First-principles data

monoclinic Cu5 Nb4 O12 in #12, (1 1 0) surface | r2SCAN | surface energy per unit area: 0.62 J m-2
orthorhombic Al2 B9 Fe9 in #63 | r2SCAN | average volume per atom: 8.6 Å3/atom
triclinic B4 In3 Ir1 O12 in #2 | r2SCAN | net magnetization: 0.00 μ_B/atom
cubic C4 Hf3 U1 in #221 | PBEsol | net magnetization: 0.00 μ_B/atom
orthorhombic Ga1 O2 Sr5 in #65 | r2SCAN | average volume per atom: 26.6 Å3/atom
rhombohedral Ag3 Se1 Ta1 Te3 in #160 | r2SCAN | ρ: 6.16 g/cm3 | formation energy ΔE<sub>cp</sub> relative to the most competing phases: 10 meV atom⁻¹ | atomization energy per atom: 3.56 eV atom⁻¹
monoclinic Be3 Cu2 Hg2 Si1 Te8 in #5, interstitial hydrogen | r2SCAN, against HSE06's band edges | donor ionisation energy (E<sub>C</sub> − E<sub>D</sub>): 0.49 eV | acceptor ionisation energy (E<sub>A</sub> − E<sub>V</sub>): 0.16 eV | depth of the defect's deepest level from the nearer band edge: 0.16 eV | defect formation energy of interstitial hydrogen in the +1 charge state for E<sub>F</sub> at the top of the valence band: 1.37 eV
tetragonal As4 Cs1 Gd2 Ru8 Si4 in #123 | r2SCAN | formation energy from the elements: -0.68 eV atom⁻¹
triclinic Ag18 F36 Gd1 Rh5 in #2 | r2SCAN | shear modulus G: 11 GPa | Young's modulus E: 30 GPa
orthorhombic O4 Po1 Te1 in #62 | r2SCAN+rVV10 | average volume per atom: 15.8 Å3/atom
triclinic N2 Ni1 O6 in #2, (0 1 -2) surface | r2SCAN+U+rVV10 | surface energy per unit area: 0.25 J m-2
N-phase NaNbO<sub>3</sub>, fluorine on the oxygen site | a hydrogen-like model (on r2SCAN's band mass) (remark: a hydrogen-like estimate) | dopant donor ionisation energy from the conduction-band edge: 0.02 eV | depth of the defect's deepest level from the nearer band edge: 0.02 eV